{"formula": "Ni diffusion along the Σ11 [11̄0] symmetric tilt boundary with a (113) boundary plane in fcc Rh", "xc": "DFT-r2SCAN", "remark": "this method missed its lab check", "diffusion barrier of the Ni_RhV_Rh pair along [11̄0] [eV]": 0.92, "diffusion barrier of the Ni_RhV_Rh pair along [332̄] [eV]": 1.57, "Em(Ni_i) along [11̄0], interstitial or interstitialcy [eV]": 1.74, "Em(Ni_i) along [332̄], interstitial or interstitialcy [eV]": 1.74}